Simulation summary

## VN (P-6m2), Zn in solid solution, chemical potentials bounded by the elemental phases or spontaneous vacancy formation, competing compounds not considered
optB86b-vdW on r2SCAN geometries results
remark: not checked against measurements; a structure wasn't relaxed in its final electronic state
Q_int (equilibrium, V-rich, from the most stable site): 7.28 eV
Q_int (equilibrium, N-rich, from the most stable site): 10.01 eV

## NiSi₂ (Fm-3m), Os in solid solution, chemical potentials bounded by the elemental phases or spontaneous vacancy formation, competing compounds not considered
DFT (r2SCAN) results
remark: not checked against measurements
Q_int (equilibrium, Ni-rich, from the most stable site): 6.18 eV
Q_int (equilibrium, Si-rich, from the most stable site): 6.51 eV

## Nb (Im-3m), Cr in solid solution
DFT (r2SCAN) results
remark: this method missed its lab check
Q_int (equilibrium, from the most stable site): 2.80 eV

## Ni₃Si (Pm-3m), Os in solid solution, chemical potentials bounded by the elemental phases or spontaneous vacancy formation, competing compounds not considered
RPBE on r2SCAN geometries results
remark: not checked against measurements; this route is in doubt
Q_int (equilibrium, Ni-rich, from the most stable site): 4.06 eV
Q_int (equilibrium, Si-rich, from the most stable site): 4.63 eV